When the aqueous [Ru(HO$_{2}$)$_{2}$(OH)(H$_{2}$O)$_{3}$] complex (octahedral, doublet, ligand bound by 2 O, protonated at O ×2; ligand, in any protonation state: peroxide) is calculated with B3LYP-D4/C-PCM with no outer waters, the bond length from Ru to the ligand's O is 1.982 Å, the bond length from Ru to hydroxide is 1.960 Å, the shortest bond length from Ru to water is 2.122 Å and the longest bond length from Ru to water is 2.182 Å.
When the aqueous [Ru(HO$_{2}$)(OH)$_{3}$(H$_{2}$O)$_{2}$] complex (octahedral, triplet, ligand bound by 1 O, protonated at O; ligand, in any protonation state: peroxide) is calculated with B3LYP-D4/C-PCM with no outer waters, the bond length from Ru to the ligand's O is 1.920 Å, the shortest bond length from Ru to hydroxide is 1.938 Å, the longest bond length from Ru to hydroxide is 1.949 Å and the bond length from Ru to water is 2.167 Å.